Computed values

Within HSE06+D3(BJ), SnO in Pmn21, no. 31 is found to have a calculated lowest direct bandgap of 2.758 eV. In experiments on SnO (P4/nmm), the smallest direct gap is 2.27 eV.
Bi3SbSeTe5 in R3m, no. 160 was studied in mBEEF, where its calculated lowest direct bandgap equals 0.525 eV.